monoclinic Lu2AlGaO6 (space group Cm) | DFT (PBE) (remark: doubtful: it includes the strain energy of another functional's geometry) | energy of mixing from AlGa3O6 and Lu3AlO6 in the Cm structure 6.090 meV/atom